* Ge2BiSb3Se8 (#6): HSE06 hybrid DFT (remark: doubtful: it includes the strain energy of another functional's geometry) energy of mixing from GeBi2Se4 and GeSb2Se4 in the R3m structure -1.187 meV/atom